Simulation summary

Task: estimate the r²SCAN result for hexagonal SrNi3Ge2 [#194].
Answer: intraband plasma frequency Ωp 4.9 eV, root-mean-square Fermi velocity 0.59 ×10⁶ m/s, ħω_ln 13 meV, Allen–Dynes root-mean-square phonon frequency ω2 17 meV, Eliashberg function moment 2∫ω α²F(ω) dω 71 meV² and λ-weighted median phonon energy 13 meV